[rev-vdW-DF2] CH₃N(a) → CH₂N(a) + H(a) on the Al-terminated (101̄1) face of Ni₂Al₃: transition-state C–H bond length for the bond being broken = 1.70 Å, imaginary frequency of the transition state (magnitude, rigid slab) = 536 cm-1, Bader charge on the adsorbate in the transition state (net) = -1.64 e, ZPE(TS) − ZPE(reactant state) = -0.16 eV
[rev-vdW-DF2] the reaction Rh(EtCp)(cod)* → Rh(cyclo[C(CHCH3)CHCHCHCH])(cod)* + H* on Rh(111) precovered with 7.6 O per nm², 1.57 nm² cell, cod: 1,5-cyclooctadiene (remark: the layer has a lower arrangement that the search missed; the layer rearranges into a higher form than its reference, and a lower one may exist; the search may have missed a lower arrangement of the layer): transition-state C–H bond length for the bond being broken = 1.50 Å, imaginary frequency of the transition state (magnitude, rigid slab) = 868 cm-1, Bader charge on the adsorbate in the transition state (net) = 0.43 e, ZPE(TS) − ZPE(reactant state) = -0.20 eV